DFT results

compound; functional; remark; C-O distance in the transition state (breaking bond) [Å]; magnitude of the transition state's imaginary frequency (rigid slab) [cm-1]; net Bader charge on the adsorbate in the transition state [e]; zero-point correction to the forward barrier [eV]
*CH3CO → *CH3C + *O over Mo(110); rev-vdW-DF2; -; 1.76; 423; -1.32; -0.04
*CHCO → *CHC + *O over Ru(10-11); rev-vdW-DF2; -; 1.89; 491; -1.18; -0.04
*CCHCHCCHC(C)O → *CCHCHCCHCC + *O over Rh(211); rev-vdW-DF2; -; 1.93; 435; -1.61; -0.11
CH2OH(ads) → CH2(ads) + OH(ads) on mixed-terminated (Al/Ni) NiAl(110); rev-vdW-DF2; -; 2.11; 284; -1.02; -0.12
the reaction HCO* → CH* + O* on Ni/Si-terminated NiSi(111); rev-vdW-DF2; -; 1.92; 372; -2.17; -0.06
the reaction cyclo[C(CH3)(O)CHCHCHCH]* → (MeCp)* + O* on Ir(211); rev-vdW-DF2; -; 2.09; 321; -0.66; -0.07
*CH2C(N)CH2O → *CH2C(CH2)N + *O over Cu(111); rev-vdW-DF2; -; 2.22; 264; -1.64; -0.09
CH3O* → CH3* + O* on Al/Ir-terminated IrAl(110); rev-vdW-DF2; -; 2.02; 566; -1.10; -0.11
the reaction HCHO* → CH2* + O* on Al/Co-terminated CoAl(110); rev-vdW-DF2; -; 1.79; 496; -1.53; -0.06
dissociation step *COH → *OH + *C on the (110) facet of CoSi2 terminated by both Co and Si; rev-vdW-DF2; the surface itself rearranges; 1.80; 369; -1.51; -0.05
CH2OH* dissociation into CH2* and OH* on Pt(111); rev-vdW-DF2; -; 2.89; 127; -0.23; -0.14